DFT results

Sr4Mg2In6Al7Cd [Amm2], pair in the middle configuration by r2SCAN+rVV10 (remark: doubtful) => E_int of the pair (< 0 for attraction) 0.109 eV
Ir4Rh2Co2Al7Ga [C2/m], small pair separation by PET-OMAD-S (machine-learned potential) => E_int of the pair (< 0 for attraction) 0.000 eV